crystal  method  result
R-3m Bi2Te2S(0001) on P63/mmc WSe2(0001)  r2SCAN+rVV10 with HSE06 band edges  valence offset (film less substrate) -0.285 eV; conduction offset (film less substrate) -1.47 eV
hexagonal indium nitride (0001)A/trigonal hafnium disulfide (0001) interface  r2SCAN+rVV10  work of separation 1.22 J/m²; shortest distance across 1.72 Å